Computed values

| compound | space group | method | result |
|---|---|---|---|
| hexagonal KTaTe<sub>2</sub> (potassium tantalum telluride) | P-6m2, No. 187 | a calculation of effective masses (r2SCAN on HSE06+D3's structure, without spin-orbit coupling) | smallest principal effective mass of holes 0.33 m₀; largest principal effective mass of holes 8.44 m₀; splitting between the top two valence bands at the VBM 2.85 eV; minimum interband spacing to the next-higher band over near-edge electron states 0.93 eV; minimum splitting between the top two valence bands near the VBM 2.73 eV; r2SCAN mean effective mass m* of the heavier carrier type 0.76 m₀ |
| rhombohedral SnGeO<sub>3</sub> | R-3, No. 148 | a calculation of effective masses (r2SCAN on HSE06's structure, without spin-orbit coupling) | smallest principal effective mass of holes 0.34 m₀; largest principal effective mass of holes 1.23 m₀; splitting between the top two valence bands at the VBM 2.02 eV; minimum interband spacing to the next-higher band over near-edge electron states 0.51 eV; minimum splitting between the top two valence bands near the VBM 1.82 eV |
| HgAs2O6 | P-31m | a calculation of effective masses (r2SCAN on HSE06's structure, without spin-orbit coupling) | smallest principal effective mass of holes 0.73 m₀; largest principal effective mass of holes 1.34 m₀; splitting between the top two valence bands at the VBM 0.00 eV; smallest r²SCAN direct gap between the first and second conduction bands near the band edge 4.12 eV; minimum splitting between the top two valence bands near the VBM 0.00 eV |
| tetragonal NaMn<sub>2</sub>AuP<sub>2</sub> (sodium manganese gold phosphide) | I4mm, No. 107 | a calculation of effective masses (r2SCAN on HSE06's structure, without spin-orbit coupling) | smallest principal effective mass of holes 0.34 m₀; largest principal effective mass of holes 1.11 m₀; valence-band DOS effective mass 0.67 m₀; splitting between the top two valence bands at the VBM 0.20 eV; minimum splitting between the top two valence bands near the VBM 0.13 eV |
| LuSnSbO6 | P312 | a calculation of effective masses (r2SCAN on HSE06's structure, without spin-orbit coupling) | smallest principal effective mass of holes 2.92 m₀; largest principal effective mass of holes 9.95 m₀; splitting between the top two valence bands at the VBM 0.02 eV; minimum interband spacing to the next-higher band over near-edge electron states 3.32 eV; minimum splitting between the top two valence bands near the VBM 0.00 eV |
| monoclinic KLiZn<sub>3</sub>O<sub>4</sub> (potassium lithium zinc oxide) | Cm, No. 8 | a calculation of effective masses (r2SCAN on HSE06's structure, without spin-orbit coupling) | smallest principal effective mass of holes 1.05 m₀; largest principal effective mass of holes 6.59 m₀; splitting between the top two valence bands at the VBM 0.05 eV; minimum interband spacing to the next-higher band over near-edge electron states 4.07 eV; minimum splitting between the top two valence bands near the VBM 0.02 eV |
| trigonal Mo<sub>2</sub>TeS<sub>3</sub> | P3m1, No. 156 | r2SCAN+D4 | smallest principal effective mass of holes 0.86 m₀; largest principal effective mass of holes 13.37 m₀; splitting between the top two valence bands at the VBM 0.99 eV; hole effective mass averaged in the layer plane 0.86 m₀ |
| trigonal ZnGe<sub>4</sub>S<sub>5</sub> | P3m1, No. 156 | r2SCAN+rVV10 | smallest principal effective mass of holes 0.52 m₀; largest principal effective mass of holes 1.18 m₀; valence-band DOS effective mass 2.07 m₀; splitting between the top two valence bands at the VBM 0.54 eV; minimum splitting between the top two valence bands near the VBM 0.11 eV; splitting between the spin-up and spin-down valence band maxima 0.00 eV |
| monoclinic Li<sub>4</sub>Zn<sub>3</sub>O<sub>5</sub> (lithium zinc oxide) | C2, No. 5 | a calculation of effective masses (r2SCAN on HSE06's structure, without spin-orbit coupling) | smallest principal effective mass of holes 1.45 m₀; largest principal effective mass of holes 2.73 m₀; splitting between the top two valence bands at the VBM 0.08 eV; minimum interband spacing to the next-higher band over near-edge electron states 4.12 eV; minimum splitting between the top two valence bands near the VBM 0.03 eV |
| ThOSe | P4/nmm | a calculation of effective masses (r2SCAN on HSE06's structure, without spin-orbit coupling) | smallest principal effective mass of holes 0.40 m₀; largest principal effective mass of holes 0.86 m₀; splitting between the top two valence bands at the VBM 0.00 eV; minimum interband spacing to the next-higher band over near-edge electron states 0.96 eV; minimum splitting between the top two valence bands near the VBM 0.00 eV; r2SCAN mean effective mass m* of the heavier carrier type 0.50 m₀ |
| corundum-type Ga<sub>2</sub>O<sub>3</sub> | - | a calculation of effective masses (r2SCAN on HSE06's structure, without spin-orbit coupling) | smallest principal effective mass of holes 1.90 m₀; largest principal effective mass of holes 1.95 m₀; splitting between the top two valence bands at the VBM 0.22 eV; minimum interband spacing to the next-higher band over near-edge electron states 3.86 eV; minimum splitting between the top two valence bands near the VBM 0.05 eV |
| orthorhombic Li<sub>2</sub>GeO<sub>3</sub> | Cmc2<sub>1</sub>, No. 36 | a calculation of effective masses (r2SCAN on HSE06's structure, without spin-orbit coupling) | smallest principal effective mass of holes 2.90 m₀; largest principal effective mass of holes 7.89 m₀; splitting between the top two valence bands at the VBM 0.00 eV; minimum interband spacing to the next-higher band over near-edge electron states 3.34 eV; minimum splitting between the top two valence bands near the VBM 0.00 eV |